GeO6Te2(0 1 0) (space group P21/c), 10.3 Å thick
functional: GGA-PBEsol
average nearest-neighbour interatomic distance: 1.896 angstrom
slab thickness between the outermost nuclei: 9.077 angstrom
minimum nearest-neighbour distance: 1.805 angstrom

Al2NP(11-20) (space group P3m1), 5.2 Å thick
functional: DFT-LDA
remark: doubtful: it includes the strain energy of another functional's geometry
surface energy γ: 1.00 J/m^2

AlN7Sc4Y2 (space group C2/m)
functional: revPBE
remark: doubtful: it includes the strain energy of another functional's geometry
mixing enthalpy with respect to C2/m Y3Sc4N7 and C2/m Al3Sc4N7: 55.99 meV per atom

Ge2SSe2Sn2Te (space group Pm)
functional: rev-vdW-DF2
enthalpy of formation: -0.31 eV per atom

RbNaBeF4 (space group P63)
functional: PBEsol+D3(BJ)
V/N: 15.8 A^3/atom

B3GaPSb3 (space group R3m)
functional: GGA-PBEsol
remark: doubtful: the k-mesh, or the interpolation on it, may be too coarse
θD from the mean sound velocity: 418.9 K

titanium monosilicide(0 1 0) (space group Cmmm), 10.3 Å thick
functional: r²SCAN
surface energy γ: 1.19 J/m^2

dicalcium cuprate(0 0 1) (space group Immm), 12.0 Å thick
functional: GGA-PBEsol
surface energy γ: 0.86 J/m^2